Simulation summary

Compound; Space group; Functional; Calculated band gap [eV]
TiZnLi2O4; Pm, #6; HSE06 hybrid DFT; 4.2